compound  symmetry  case  theory  remark  result
boundary diffusion of Re in hcp Ru along the (11-21)[1-100] symmetric tilt boundary  -  -  DFT (PBEsol)  the same calculation in r2SCAN missed its lab check  E$_{m}$ of the Re–vacancy complex on Ru sites, ∥ [1-100] 1.51 eV; E$_{m}$ of the Re–vacancy complex on Ru sites, ∥ [11-2-6] 1.61 eV
monoclinic HfO$_{2}$  -  magnesium-lithium pair (Mg$_{\mathrm{Hf}}$–Li$_{\mathrm{i}}$), charge 0, spin 1/2, about C1 symmetry, nucleus: O with 3 Hf at 2.03 to 2.15 Å, 2.83 Å from the atom with the most spin  hybrid DFT (HSE06)  this charge is never the stable one  l = 1 component of the spin population in the atom's PAW sphere 0.032 electrons
Si segregated at the Σ5 (210)[001] symmetric tilt grain boundary in fcc Ir  -  area per solute atom of 0.83 nm²  DFT (r2SCAN)  only its sign was checked against measurements; the fracture surfaces are metastable  free-surface minus interface segregation energy per solute atom (Rice-Wang, negative = embrittling), with the most stable site on either fracture surface -0.69 eV; ΔW$_{sep}$ per unit area with the solute on its preferred fracture surface, at the most stable site -0.13 J/m^2
a-SiO$_{2}$ (4.1 OH/nm²)  -  band of the C-C stretch of CH3 bonded to C (mixed with the C-C stretch of CH2 bonded to C and Si; one mode per cell) at the reacting site after the step O-H* + O-Si(nPr)Cl2* → (O)2Si(nPr)Cl* + HCl (earlier: Si(nPr)Cl3 binds at O-H and loses Cl as HCl), 1.5 nm² supercell  r²SCAN+rVV10  not checked against measurements; one small patch, and a learned potential made the glass; the product may have lower forms  out-of-plane IR intensity per cell 5.1 km/mol
S-covered Rh(100) at a coverage of 7.0 S atoms/nm², starting from the clean surface  -  removal of one surface atom as Rh(g), surface unit cell of 1.15 nm²  rev-vdW-DF2//r²SCAN+rVV10  not checked against measurements; an upper bound; its electronic state is in doubt; r2SCAN+rVV10's magnetism here may be an artefact  E$_{rem}$, lowest value among the sites found, any ligands sourced from the surface 7.44 eV
Si  -  gold-oxygen pair (Au$_{\mathrm{Si}}$–O$_{\mathrm{i}}$), spin-polarized, total moment 0 μB at charge state +1 and 1 μB at charge state 0  DD-r²SCAN  from an extrapolated curve; such barriers missed their lab check, and real ones can be far lower  classical e⁻ capture barrier (CCD curve crossing, q$_{initial}$ = +1) 1.63 eV
O-back-bonded Si dangling bond (two Si neighbours plus one O) near SiO$_{2}$ on Si(001), model 3  -  0.7 Å into the Si from interface 2, total charge 0, reaction: Si-H + H′2 → Si-H′ + HH′  RPBE  one path at one site in one model; the same calculation in HSE06 missed its lab check  forward energy barrier 1.33 eV
tetragonal PbTiO3  P4mm  interstitial Ru  hybrid DFT (HSE06)  a lower state may be missing; this method missed its lab check on levels  emission FWHM at 300 K for electron capture in charge state +2 0.45 eV
Br-covered Ag(111) at a coverage of 10.4 Br atoms/nm², starting from the clean surface  -  reaction Br(g) → Br(surface), surface unit cell of 0.86 nm²  RPBE//r²SCAN+rVV10  r2SCAN+rVV10 missed its lab check; a rebuilt layer, which a real surface needn't reach  average reaction energy from zero to this coverage -1.92 eV
amorphous Al$_{2}$O$_{3}$ on (-201) β-Ga$_{2}$O$_{3}$  -  Ga atom (bonded to 4 O at 1.81 to 1.95 Å; 2.4 Å from the defect's centre; 4.0 Å into the β-Ga2O3 from the interface) at interstitial H (charge +1; 4.0 Å into the β-Ga2O3 from the interface) in a stack  HSE06 ΔSCF  atoms' shifts narrowly missed their lab check; one small model of the interface; the glass has partly ordered  ΔE$_{B}$(Ga 2p) relative to the same atom in the defect-free system 0.74 eV
polar orthorhombic (Pca21) HfO2 with Pr on 6.25% of the cation sites and compensating vacancies on 1.56% of the O sites  -  stress-free, one quasi-random Hf30Pr2O63 cell  HSE06 on r²SCAN+rVV10 geometries  not checked against measurements; 4f levels left out  calculated VBM–CBM gap (counting any defect levels) 4.96 eV
fluorinated m-ZrO$_{2}$(-111), F areal density 18.0 × 10¹⁴ cm⁻²  -  reaction Zr(OiPr)* + 3 F* → Zr vacancy + ZrF3(OiPr)(g) at a top Zr atom (originally bonded to 6 F; already out on the surface, 6.4 Å from its lattice site), 1.33 nm² cell of a rebuilt version of the surface  RPBE//r²SCAN+rVV10  not checked against measurements; includes a rearrangement of the surface; the surface has many rebuilt forms, and lower ones may exist; the surface is metastable, as it has a lower form  desorption energy of the etching product -0.96 eV
perovskite-type BaTiO$_{3}$/BaZrO$_{3}$ superlattice with (001) interfaces  -  3/1 superlattice, fully relaxed, space group Pmc2₁, pseudocubic axes with a ≤ b  DFT (LDA)  not checked against measurements; the cell is polar, so this may be a frozen ferroelectric's response  P$_{ion}$ (formal charges) 19.2 μC/cm²
Zr diffusion along the coincidence interface of Cu(111) with Al-terminated α-Al2O3(0001)  -  matched at 13:4 surface cells, rotated by 13.9°, Al2O3 strained by -4.2% and -4.2%  RPBE  the same calculation in r2SCAN missed its lab check; an idealized interface; metastable, as the host can rebuild around the defect; the cell's two interfaces act on each other across the thin layer  ΔE of the Zr interstitial or interstitialcy vs. the most stable Zr configuration there 0.88 eV
wurtzite GaN  P63mc  Ca on Ga's site next to interstitial F, charge -1, spin 1/2, about C1 symmetry, nucleus: Ga with 4 N at 1.89 to 1.94 Å, 1.89 Å from the atom with the most spin  r²SCAN on HSE06 geometries  the isotropic part lacks core polarization; in a test radical the isotropic part was over 25% off the all-electron value  Fermi contact term for ⁶⁹Ga -121 MHz; ⁶⁹Ga anisotropic hyperfine parameter b (A∥ = a + 2b) 4.99 MHz
bromellite (BeO)  -  palladium interstitial defect (Pd$_{\mathrm{i}}$)  hybrid DFT (HSE06)  a lower state may be missing; this method missed its lab check on levels  zero-phonon line (ZPL) for electron capture at q = +1 5.51 eV; relaxation energy for electron capture in charge state +1 1.33 eV; average phonon energy for electron capture in charge state +1 95 meV; classical barrier for nonradiative electron capture in the +1 charge state 3.29 eV; peak emission energy E$_{em}$ for electron capture at charge +1 (if radiative) 4.18 eV; emission FWHM at 300 K for electron capture in charge state +1 0.86 eV
Si4O5N2 on Si(001)  -  Si atom (bonded to 3 O at 1.59 to 1.63 Å and 1 N at 1.72 Å; 3.0 Å from the defect's centre; 0.9 Å into the amorphous Si4O5N2 from the interface) at an N vacancy (charge 0; spin moment 1 μB; 3.0 Å into the amorphous Si4O5N2 from the interface) in a stack  PBEsol ΔSCF on HSE06 geometries  atoms' shifts narrowly missed their lab check; one small model of the interface; atoms move off their sites; the frozen core made Si's shifts 12% too large in test molecules; includes this model's interface dipole  initial-state part of ΔE$_{B}$(Si 2p) w.r.t. the mean E$_{B}$ of interior sites in the Si with the defect absent 1.28 eV; total minus initial-state Si 2p binding energy shift, both relative to the interior average of the defect-free Si 1.57 eV
amorphous In-Ga oxide (In:Ga = 1:2)  -  O atom (bonded to 1 In and 2 Ga; to 3 Ga without the defect; 1.67 Å from the defect) at an O vacancy with two H 3.5 and 4.1 Å away (charge 0; as two H on metals; the missing O was bonded to 1 In and 2 Ga; the metals nearest to the vacant site are Ga at 2.0 Å, In at 2.0 Å, Ga at 2.3 Å, In at 3.0 Å and In at 3.5 Å)  DFT (r2SCAN)  not checked against measurements; a learned potential made the glass; with the core hole its sign may differ  initial-state O 1s binding energy relative to the average for oxygen in the defect-free film 0.35 eV; defect-induced initial-state shift in the O 1s binding energy of the same atom 0.46 eV
Cl-modified TiN(100) (5.6 Cl nm⁻² added to the bare surface)  -  recoil ejection of TiCl from the surface, single trajectory, recoil energy 8.294 eV, whole TiCl group kicked along the outward surface normal, 5 Ti–N bonds to the surface, group's Ti atom 2.25 Å below the topmost atom, 0.71 nm² cell, 0 K  r²SCAN molecular dynamics  -  vertical displacement of TiCl at 13.46 fs 0.580 angstrom; vertical displacement of TiCl at 24.62 fs 1.01 angstrom; vertical displacement of TiCl at 39.5 fs 1.50 angstrom; vertical displacement of TiCl at 59.07 fs 2.00 angstrom; vertical displacement of TiCl at 87.14 fs 2.55 angstrom; vertical displacement of TiCl at 118.01 fs 3.02 angstrom
t-HfO$_{2}$ (101) slab in vacuum (P42/nmc, 6 cation layers)  -  indexed on a 3.6 × 3.6 × 5.2 Å cell, with 2 H2O taken up on each face, doped with 1 La for Hf and 1 interstitial H per 45 Å² cell, dopants in the middle layers  r²SCAN+rVV10  not checked against measurements; sensitive to the arrangement of H  mean doping-induced bond-vector change in cation layer 1 from the face with the higher pre-doping vacuum level 0.05 angstrom; mean doping-induced bond-vector change in cation layer 2 from the face with the higher pre-doping vacuum level 0.12 angstrom; mean doping-induced bond-vector change in cation layer 3 from the face with the higher pre-doping vacuum level 0.24 angstrom; mean doping-induced bond-vector change in cation layer 4 from the face with the higher pre-doping vacuum level 0.36 angstrom; mean doping-induced bond-vector change in cation layer 5 from the face with the higher pre-doping vacuum level 0.12 angstrom; mean doping-induced bond-vector change in cation layer 6 from the face with the higher pre-doping vacuum level 0.05 angstrom
W substituting for Al at the Σ3 (111)[1-10] symmetric tilt grain boundary in CsCl-type NiAl  -  7.04 solute atoms per nm²  PBEsol + Landauer transport  the same calculation in r2SCAN missed its lab check on pure metals' clean boundaries; may not be converged  RA_doped − RA_clean 0.774 fΩ m²; RA product 1.45 fΩ m²; mean electron reflectivity 61.1 %; ballistic Landauer conductance per unit area 0.4207 ×10¹⁵ S/m²
amorphous GaZnO_x (Ga/Zn = 5/1)  -  Ga atom (neighbours O at 1.87, 1.87, 1.91 and 1.97 Å; nearest metal Ga at 2.69 Å; 4.82 Å from the defect) at an O vacancy holding one H (charge 0; as H on metal; the missing O was bonded to 3 Ga; nearest metals Ga at 1.5 Å, Ga at 2.9 Å, Ga at 3.1 Å, Ga at 3.2 Å and Ga at 3.3 Å)  DFT (r2SCAN)  not checked against measurements; a learned potential made the glass; this method's Ga and In couplings were 30 to 70% too small in two measured radicals; the isotropic part lacks core polarization; this form is never the stable one in HSE06  ⁶⁹Ga isotropic hyperfine coupling constant 641 MHz; smallest-magnitude ⁶⁹Ga A-tensor principal value 605 MHz; ⁶⁹Ga hyperfine principal value (intermediate in magnitude) 612 MHz; principal ⁶⁹Ga hyperfine coupling constant of largest magnitude 707 MHz
Sr$_{5}$Hf$_{4}$O$_{13}$ (Ruddlesden-Popper)  -  stress-free, space group Cmc21  DFT (PBEsol)  not checked against measurements  minimum Γ-point optical phonon wavenumber (44-atom cell, without LO/TO splitting) 49 cm^-1; highest long-wavelength optical phonon frequency (44-atom cell, no longitudinal-transverse splitting) 805 cm^-1
the gas-phase protolysis SnH2Cl2 + H2 → SnH3Cl + HCl  -  -  r²SCAN-D4//ωB97X-D3(BJ)  -  enthalpy change of the reaction at 298 K 77.6 kJ mol⁻¹